Calculated properties

According to r2SCAN, the (100) surface of GeSi3 (space group Pna21) has a γ_surf of 1.24 J/m².